Simulation summary

Q: What does r2SCAN give for LaNiRh2Ga4 (space group No. 166)?
A: The n(Rh 4d) per atom summed over filled states is 8.4, the normalized first moment of the occupied Rh 4d projected density of states about E_F is -2.81 eV, the n(Ga 4s) per atom summed over filled states is 1.1, the normalized first moment of the occupied Ga 4s projected density of states about E_F is -7.07 eV, the n(Ga 4p) per atom summed over filled states is 2.1 and the normalized first moment of the occupied Ga 4p projected density of states about E_F is -3.62 eV.